Simulation summary

r2SCAN gives BaGa2Sn2 in I4/mmm, No. 139 a g(EF) of 0.32 per eV per atom.

r2SCAN gives Ti2TaCo in P4/mmm, No. 123 a total magnetic moment per atom of 0.2 Bohr magnetons per atom.

r2SCAN predicts that MgIr2B2 in I4/mmm has a volume-specific absorption cross-section σ_abs/V of a small sphere in H₂O (400–700 nm) of 8.6 μm²/μm³ and a volume-specific absorption cross-section σ_abs/V of a small sphere in H₂O (700–1350 nm) of 2.8 μm²/μm³.

r2SCAN gives La3Pd3Au2 in P-62m, No. 189 (remark: metallic, and in good metals electrons carry most of the heat) a ratio of bulk modulus to shear modulus of 3.06, a longitudinal sound velocity of 3.56 km/s, a S-wave velocity VS of 1.70 km/s, an average speed of sound of 1.91 km/s, a Debye temperature TD of 199 K and a minimum lattice thermal conductivity of 0.47 W/(m K).

r2SCAN predicts that Pd9SnBi2 in P4/mmm, No. 123 has a shortest Pd–Pd distance of 2.81 Å, a first-neighbor distance r(Pd–Sn) of 2.81 Å and a first-neighbor distance r(Pd–Bi) of 2.88 Å.

r2SCAN+rVV10 predicts that K2AgAlAs2 in Ibam, No. 72 has a valence-band separation Ev1 − Ev2 of 0.27 eV.

r2SCAN gives Ca2Pt4InSn3 in P-4m2, No. 115 a spectral width of the hyperbolic regime of 0.00 eV and a mean imaginary dielectric constant ε₂ due to interband transitions at wavelengths of 800 to 2500 nm of 38.

r2SCAN gives SrPdPtGa5 in Imm2 a g(EF) of 0.26 per eV per atom.

r2SCAN predicts that YScPt4Ga2 in P-6m2, No. 187 has a first-neighbor distance r(Pt–Ga) of 2.59 Å, a first-neighbor distance r(Sc–Pt) of 2.85 Å and a first-neighbor distance r(Y–Pt) of 2.93 Å.

r2SCAN gives MnFeZnN in R3m, No. 160 a N NQCC (absolute value) of 0.352 MHz and a highest pure quadrupole resonance frequency of nitrogen of 0.273 MHz.

r2SCAN gives Mg4PdZn3 in P4/mmm, No. 123 a plasma frequency ωp of 7.07 eV, a vF,rms of 10.7 ×10⁵ m/s, a ρλ of 11.3 ×10⁻¹⁶ Ω m², a minimum plasma frequency of 6.51 eV, a largest principal plasma frequency of 7.34 eV and a ρλ along the most favorable axis of 10.7 ×10⁻¹⁶ Ω m².

r2SCAN gives CaLaSi2 in Pmc2_1, No. 26 a plasma frequency ωp of 2.39 eV, a vF,rms of 3.04 ×10⁵ m/s, a ρλ of 29.9 ×10⁻¹⁶ Ω m², a minimum plasma frequency of 1.63 eV, a largest principal plasma frequency of 3.39 eV and a ρλ along the most favorable axis of 16.8 ×10⁻¹⁶ Ω m².

r2SCAN predicts that KTaSiS5 in P-1 has a single-crystal elastic constant C45 of 1.3 GPa, a single-crystal elastic constant C46 of -0.2 GPa and a single-crystal elastic constant C56 of -2.0 GPa.

HSE06 predicts that SrNdIO6 in P-31c, No. 163 (remark: 4f levels left out) has a calculated smallest direct gap of 4.50 eV, a calculated E_gap with SO coupling of 4.50 eV and a calculated smallest direct gap including spin–orbit coupling (SOC) of 4.50 eV.

r2SCAN predicts that PuWN3 in R3c has a magnetic moment on the plutonium atom of 4.32 Bohr magnetons, a magnetic moment on the tungsten atom of 0.07 Bohr magnetons and a magnetic moment on the nitrogen atom of -0.03 Bohr magnetons.

r2SCAN gives Ho3In5 in Cmcm, No. 63 a single-crystal elastic constant C11 of 112 GPa, a single-crystal elastic constant C12 of 52.9 GPa, a single-crystal elastic constant C13 of 42.9 GPa, a single-crystal elastic constant C22 of 108 GPa, a single-crystal elastic constant C23 of 34.3 GPa and a single-crystal elastic constant C33 of 111 GPa.